Simulation summary

crystal; case; functional; remark; formation enthalpy [eV]
Cr3Si-type Mo₃Si; neutral nitrogen interstitial, 32-atom cell, Si-rich; PET-MAD-S 1.6 (machine-learned potential); -; 1.9
B1 ZrN; neutral missing zirconium atom, 32-atom cell, Zr-rich; AM05; doubtful: it includes the strain energy of another functional's geometry; 3.9